Computed values

Q: What does the study of a defect (r²SCAN+rVV10, against HSE06's band edges) give for a Te_I center in Li3LaI6 [C2/m, #12]?
A: The defect's formation energy in mid-gap, under the growth that favours it is 1.02 eV, the peak energy of the emission is 1.69 eV and the defect's classical barrier to capture is 0.89 eV.

Task: estimate the the study of a defect (r²SCAN+rVV10, against HSE06's band edges) result for interstitial H in Zn4SiTe6 [P-42m].
Answer: defect's formation energy in mid-gap, under the growth that favours it 1.62 eV and formation energy of interstitial H⁺ at the valence-band top 0.84 eV

Q: What does the study of a defect (r²SCAN+rVV10, against HSE06's band edges) give for a H_i center in CsYZnTe3 [Cmcm, #63]?
A: The defect's formation energy in mid-gap, under the growth that favours it is 1.97 eV and the formation energy of interstitial H⁺ at the valence-band top is 1.13 eV.

Q: What does the study of a defect (r²SCAN+rVV10, against HSE06's band edges) give for an As_Se center in Cs3TaSe4 [Pnma, #62]?
A: The defect's formation energy in mid-gap, under the growth that favours it is 1.07 eV, the peak energy of the acceptor's emission is 1.38 eV and the defect's classical barrier to capture is 1.17 eV.

Q: What does the study of a defect (r²SCAN+rVV10, against HSE06's band edges) give for interstitial H in AgPo2I [P21/c]?
A: The defect's formation energy in mid-gap, under the growth that favours it is 1.90 eV.

Q: What does the study of a defect (r²SCAN, against HSE06's band edges, with one trapped carrier's self-interaction removed) give for an Al_Ti center in tetragonal PTO?
A: The defect's formation energy in mid-gap, under the growth that favours it is 0.02 eV.

Q: What does the study of a defect (r²SCAN+rVV10, against HSE06's band edges, with one trapped carrier's self-interaction removed) give for a Sb_Te center in ordered Mg0.25Zn0.75Te [Pnma, #62]?
A: The defect's formation energy in mid-gap, under the growth that favours it is 0.36 eV, the peak energy of the acceptor's emission is 1.40 eV and the defect's classical barrier to capture is 1.61 eV.

Q: What does the study of a defect (r²SCAN, against HSE06's band edges, with one trapped carrier's self-interaction removed) give for interstitial H in Rb4PbO4 [P-1]?
A: The defect's formation energy in mid-gap, under the growth that favours it is 0.56 eV.

Q: What does the study of a defect (r²SCAN+rVV10, against HSE06's band edges) give for a P_S center in K3TaS4 [Pnma, #62]?
A: The defect's formation energy in mid-gap, under the growth that favours it is 1.39 eV, the peak energy of the acceptor's emission is 1.55 eV and the defect's classical barrier to capture is 1.09 eV.

Q: What does the study of a defect (r²SCAN+rVV10, against HSE06's band edges) give for a P_S center in Rb2PdS2 [Immm, #71]?
A: The defect's formation energy in mid-gap, under the growth that favours it is 1.43 eV.

Q: What does the study of a defect (r²SCAN, against HSE06's band edges, with one trapped carrier's self-interaction removed) give for K on Ba's site in Ba2RhTaO6 [Fm-3m]?
A: The defect's formation energy in mid-gap, under the growth that favours it is -0.09 eV, the peak energy of the acceptor's emission is 2.10 eV and the defect's classical barrier to capture is 1.97 eV.

Q: What does the study of a defect (r²SCAN, against HSE06's band edges) give for a P_S center in LuInS3 [R-3, #148]?
A: The defect's formation energy in mid-gap, under the growth that favours it is 1.79 eV, the peak energy of the acceptor's emission is 1.00 eV and the defect's classical barrier to capture is 0.51 eV.

Q: What does the study of a defect (r²SCAN+rVV10, against HSE06's band edges) give for a V_Cl center in Ta2NbCl7 [I4/mmm, #139]?
A: The defect's formation energy in mid-gap, under the growth that favours it is 1.93 eV.

Q: What does the study of a defect (r²SCAN+rVV10, against HSE06's band edges) give for a H_i center in Rb3SbTe4 [R3c, #161]?
A: The defect's formation energy in mid-gap, under the growth that favours it is 1.24 eV.

Q: What does the study of a defect (r²SCAN+rVV10, against HSE06's band edges) give for P on S's site in beta-CsBiS2 [P21/c]?
A: The defect's formation energy in mid-gap, under the growth that favours it is 2.09 eV.

Q: What does the study of a defect (r²SCAN+rVV10, against HSE06's band edges) give for a H_i center in tetragonal rubidium hexabromotellurate [I4/m, #87]?
A: The defect's formation energy in mid-gap, under the growth that favours it is 1.61 eV.